{"compound": "4H-SiC", "space_group": "P6₃mc", "system": "N–N defect pair (Nᵢ–Nᵢ), 4H polytype, charge -1, spin 1/2, about C1 symmetry, nucleus: Si with 4 C at 1.84 to 1.89 Å, 2.52 Å from the atom with the most spin", "method": "HSE06", "remark": "this charge is never the stable one; the isotropic part lacks core polarization", "A_iso(²⁹Si) [MHz]": -91.5, "anisotropic ²⁹Si hyperfine constant b (A∥ = a + 2b) [MHz]": -9.17}
{"compound": "Si₂N₂O", "space_group": "Cmc2₁", "system": "F–vacancy defect pair (F_O–V_N), charge -1, spin 1/2, about C1 symmetry, nucleus: Si with 1 F at 1.68 Å, 2 N at 1.82 Å and 1 Si at 2.51 Å, with the most spin", "method": "r2SCAN on HSE06 geometries", "remark": "the isotropic part lacks core polarization", "A_iso(²⁹Si) [MHz]": -269, "anisotropic ²⁹Si hyperfine constant b (A∥ = a + 2b) [MHz]": -29.0}